First-principles data

Formula & System & Theory & Remark & Result \\
\hline
low quartz (SiO2) & S substituting for O (S_{O}), charge +1, spin 1/2, about C1 symmetry, nucleus: O with 2 Si at 1.58 to 1.63 Å, 3.01 Å from the atom with the most spin & PBEsol on HSE06 geometries & - & isotropic ¹⁷O hyperfine coupling a -1.02 MHz; axial ¹⁷O hyperfine coupling b (A∥ = a + 2b) -7.10 MHz; quadrupole coupling eQVzz/h of ¹⁷O -4.99 MHz; net spin on the atom (in its Voronoi cell) 0.043 electrons \\
gas-phase dissociation SiF2(OiPr)⁺ → SiF2 + OiPr⁺ (rearranged) & - & ωB97M-V//ωB97X-D3(BJ) & not checked against measurements; unsure, as CCSD(T) disagrees & dissociation energy at 0 K 0.82 eV \\